With HSE06+D3(BJ)-ATM, we obtain for a two-dimensional crystal of tungsten ditelluride (WTe₂) a conduction band minimum below the vacuum level of 3.32 eV.